| Crystal | Symmetry | Case | Theory | Electron affinity [eV] |
|---|---|---|---|---|
| K2MnI5 (100) | I4mm | 4.2 Å film | TM | 5.17 |
| Rb2CdCl2Br2 (100) | I4/mmm | 10.4 Å film | HSE06 | 2.74 |